Simulation summary

The reaction Zr* + 4 F* + SiCl4(g) → Zr vacancy + ZrF3Cl(g) + SiFCl3(g) at a top Zr atom (originally bonded to 6 F; already out on the surface, 6.4 Å from its lattice site) on fluorinated monoclinic ZrO2(-111), with 18.0 F per nm² (in a rebuilt form of the surface, 1.33 nm² cell) was studied in ωB97M-V//r²SCAN+rVV10 (remark: r2SCAN+rVV10 missed its lab check on which materials etch; the surface has many rebuilt forms, and lower ones may exist; the surface is metastable, as it has a lower form), where its overall energy of reaction per atom etched equals 2.23 eV.
Within r²SCAN+rVV10, the etch reaction AlF3(s) + CH3COOH(g) → AlF2(CH3COO)(g) + HF(g) of AlF3(s) (R-3c) is found to have an overall energy of reaction per atom etched of 2.93 eV.
Within ωB97M-V//r²SCAN+rVV10, the reaction Zr* + 4 F* + 2 HNMe2(g) → Zr vacancy + ZrF2(NMe2)2(g) + 2 HF(g) at a top Zr atom (originally bonded to 6 F) on amorphous ZrF4 (a-ZrF4) (surface area of 1.39 nm² per cell) (remark: r2SCAN+rVV10 missed its lab check on which materials etch; one site of one small amorphous model) is found to have an overall energy of reaction per atom etched of 5.32 eV.
Within HSE06-D3(BJ)//r²SCAN+rVV10, the reaction Sc* + 3 F* + 3 Hdmae(g) → Sc vacancy + Sc(dmae)3(g) + 3 HF(g) (dmae = 2-dimethylaminoethoxide) at a top Sc atom (originally bonded to 5 F) on five-coordinate site of ScF3(100) (surface area of 1.62 nm² per cell) (remark: r2SCAN+rVV10 missed its lab check on which materials etch; includes a rearrangement of the surface; the vacancy's form may be peculiar to r2SCAN+rVV10) is found to have an overall energy of reaction per atom etched of 5.78 eV.